First-principles data

compound  symmetry  case  functional  remark  result
interstitial O in amorphous In-Ga-O with an In/Ga atomic ratio of 2/1  -  at a site where it rests at charge 0 as a peroxide ion, with O bonded to Ga at 1.86 Å, In at 2.17 Å, and O bonded to In at 2.22 Å, In at 2.52 Å  HSE06 (relaxed in HSE06)  a learned potential made the glass; not checked against measurements, and a related check on crystals missed; the RPA puts such levels lower in energy; one site in one model; includes a lasting rearrangement of the glass  E_CBM - E(0/2-) 0.98 eV
B-doped Ge (Fd-3m, 2.0×10²⁰ cm⁻³, 0.463 at.% substitutional B)  -  periodic array of neutral dopants, at the undoped r2SCAN lattice, no spin-orbit coupling, conduction band edge taken at L  TASK on r²SCAN geometries  the same calculation in HSE06 missed its lab check  Burstein–Moss shift of the undoped host at the same hole concentration in the rigid-band approximation 0.332 eV; conductivity effective mass of the undoped host with the same number of holes in the rigid-band model 0.238 m_0; rigid-band unscreened plasma energy of the pristine host at equal hole density 1.08 eV
amorphous Al2O3 surface bearing 7.2 OH groups per nm²  -  reaction [C4H12NSi]* + Ru(tmm)(CO)3 → [C4H12NSi]Ru(tmm)(CO)2* + CO (Ru(tmm)(CO)3 = tricarbonyl(trimethylenemethane)ruthenium) at a full inhibitor layer of bis(dimethylamino)dimethylsilane (bound by SiMe2(NMe2)2 + H* → SiC4H12N* + C2H7N; 1.8 per nm²), 1.11 nm² cell, gas at 10 Pa  transition-state theory on r²SCAN+rVV10  not checked against measurements; an unconfirmed saddle; one patch of a glass that a learned potential made; the slab has a lower form; with estimated vibrations  log10 of the net rate per site in s⁻¹ at 150 °C, for this reaction in the absence of competing ones -20.1; log10 of the net rate per site in s⁻¹ at 250 °C, for this reaction in the absence of competing ones -16.6; log10 of the net rate per site in s⁻¹ at 350 °C, for this reaction in the absence of competing ones -14.2
M-phase (P21/c) ZrO2 (011) film with 10 layers of metal ions and vacuum on both sides  -  bare  r²SCAN+rVV10  not checked against measurements  mean bond length of surface oxygen with 2 cation neighbours 1.98 Å; average Bader charge of 2-fold coordinated surface O -1.21 e; mean bond length of surface oxygen with 3 cation neighbours 2.14 Å; average Bader charge of 3-fold coordinated surface O -1.33 e
benzaldehyde adsorbed on Si0.5Ge0.5(100)-(2×1), with one H on each dimer atom  -  coverage 0.82 per nm², intact  r²SCAN+rVV10  one random arrangement of the alloy; at best metastable, as a reacted form is lower in r2SCAN+rVV10  energy cost of deforming the surface to its adsorbed geometry 0.02 eV; adsorbate distortion energy 0.01 eV; interaction energy between the distorted adsorbate and distorted surface -0.47 eV; nonlocal correlation contribution to the adsorption energy (dispersion) -0.32 eV
monoclinic HfO2  -  C_O, on the O site with 4 Hf neighbours at a mean 2.20 Å, net spin 0 μB at charge 0 and 1 μB at charge -1  HISS  one charge is never the lowest (negative U); a lower electronic state was found; such values missed their lab check  Franck–Condon relaxation energy in charge state 0 after a vertical transition from charge state -1 2.06 eV
the aqueous equilibrium [Pd(OH)3(H2O)]⁻ ⇌ [Pd(OH)4]²⁻ + H⁺  -  -  PBE0-D3(BJ)/SMD//B3LYP-D4 with no outer waters and a literature proton hydration energy  the same calculation in ωB97M-V/SMD missed its lab check; the method's mean absolute error on like measurements is 4.1 log units  pK_a at 25 °C 15.2
gaseous AsF5⁻  -  doublet, anion of: arsenic pentafluoride  ωB97X-D3(BJ)  -  zero-point vibrational energy (ZPVE) 0.297 eV; harmonic frequency of the softest vibrational mode 157 cm⁻¹; highest harmonic vibrational frequency 694 cm⁻¹
pristine Rh(111)  -  Cl atom (bonded to 3 Rh of the surface) of reacted SiMeCl3 (split into CH3Cl2Si (on Rh) and Cl (on Rh)), coverage 1.01 per nm²  PBEsol ΔSCF on r²SCAN+rVV10 geometries  its lab check passed, but had no case like this; other products may be lower  binding energy of the Cl 2p3/2 photoemission line (zero at the Fermi level, calibrated using one measured line) 198.77 eV
amorphous SiO2 bearing 4.1 OH groups per square nanometer  -  surface O atom (bonded to Si, and to Si of the adsorbate; 0.5 Å below the adsorbate-free surface's top heavy atom) beside reacted SiH3(NiPr2) (split into C6H16NSi (on O) and H (on Si)), coverage 0.69 per nm²  r²SCAN on r²SCAN+rVV10 geometries  one small patch, and a learned potential made the glass; the surface is metastable, as it has a lower form; other products may be lower  O Bader charge (ground state) -1.63 e; net Bader charge of the core-ionized oxygen atom, core-hole charge included -0.92 e
AlP  F-43m  twin lamella three spacings thick on (111), both faces together, repeated every 57 Å  TASK on r²SCAN geometries  not checked against measurements; a shift away from the gap comes only from the repetition  calculated decrease in band gap -0.017 eV; ΔEv relative to the perfect crystal 0.020 eV; CBM shift relative to the perfect crystal 0.037 eV
zincblende Al0.75Sc0.25N with 8.33% Y cation substitution  -  stress-free, one quasi-random Al32Sc12Y4N48 cell  LDA  not checked against measurements  energy relative to the wurtzite phase 116.5 meV per formula unit